## Hf5BN4 (I4/m), at 3 GPa
DFT-HSE06 results
theoretical band gap: 0.0 eV